DFT results

Compound  Space group  Case  Theory  Remark  Conduction-band effective mass [m_e]  experiment
SiP2O6F2  #147  (0001) in-plane biaxial strain of +0.75%  HSE06+D3  -  0.54  -
Mn4Si7  #116  under uniaxial strain of -0.8% in the [001] direction  HISS  -  1.31  -
WO3  P4/nmm  +4.5% shear strain between [100] and [001]  DFT-PBEsol  doubtful  0.24  unstrained WO3 (P21/c): electron mass = 0.9 m_e (298 K, approximate value)
SnZnSe2  P3m1  -  vdW-DF-cx  -  0.11  -
Tl2CaSe2O8  #166  -  DFT-PBEsol  doubtful: two programs disagree under PBEsol  0.64  -
MnCs2F6  #164  (0001) in-plane biaxial strain of -2%  DFT (LDA)  doubtful  6.80  -
CuS2C2O6H6  #2  -  mBEEF  doubtful  4.73  -
ordered ZnGa1.5Al0.5O4  #166  under +5.4% shear between [1-100] and [0001]  DFT-PBEsol  -  0.26  -